First-principles data

ilmenite CoMnO3 | PBE+U | enthalpy of formation -1.66 eV per atom